First-principles data

Task: estimate the HISS result for L12 TiNi3 (space group Pm-3m).
Answer: density of states within about 0.4 eV of the Fermi energy 0.397 states/eV per atom

Q: What does DFT (LDA) give for ordered Pb2ZnSe2.5Te0.5 (space group P-3m1, #164) (on the lattice of Pb4Cd2Se5Te)?
A: The density of states within about 0.4 eV of the Fermi energy is 0.110 states/eV per atom.

Task: estimate the MVS result for Fe2Co2Ni3Pt (space group Fmmm, #69).
Answer: density of states within about 0.4 eV of the Fermi energy 0.691 states/eV per atom, spin polarisation of the electronic states near the Fermi level -63.76 % and highest spin moment of any atom 3.064 Bohr magnetons

Task: estimate the r2SCAN+D3(BJ) result for ordered SnTe0.75S0.5Se0.75 (space group Cm, #8).
Answer: density of states within about 0.4 eV of the Fermi energy 0.141 states/eV per atom

Task: estimate the MVS result for Mg3Pd6Ag2Au (space group C2/m, #12) (-0.8% biaxial strain in the (001) plane).
Answer: density of states within about 0.4 eV of the Fermi energy 0.294 states/eV per atom

Task: estimate the DFT-HSE06 result for HfTa2V3N6 (space group P-6m2, #187).
Answer: density of states within about 0.4 eV of the Fermi energy 0.194 states/eV per atom

Task: estimate the DFT-PBEsol result for Ir2PtRhAl2 (space group P4mm, #99) (remark: doubtful).
Answer: density of states within about 0.4 eV of the Fermi energy 0.798 states/eV per atom

Task: estimate the SCAN+rVV10 result for NbTe2 (space group P6_3/mmc, #194).
Answer: density of states within about 0.4 eV of the Fermi energy 0.628 states/eV per atom